We ran r²SCAN on the (1 1 3) face of tetragonal Mn6GeSi (P4/mmm) and found that its E_surf is 1.77 J/m2.
When ZnMn3N antiperovskite is calculated with r²SCAN, the bulk modulus B_0 is 131 GPa.